Calculated properties

Within r2SCAN+rVV10, an antipolar Pbca HfO$_{2}$ (001) slab in vacuum (6 cation layers) (Miller indices referred to a 10.0 × 5.2 × 5.0 Å cell, under +3% biaxial strain, clean surfaces) (remark: not checked against measurements; it may have no barrier to the lower form; only metastable) is found to have a surface stress along the cell's 5.37 Å edge (positive if tensile) of -4.50 N/m, a surface stress perpendicular to the cell's 5.37 Å edge (positive if tensile) of -5.84 N/m and a magnitude of the shear surface stress along the cell's 5.37 Å edge of 0.54 N/m.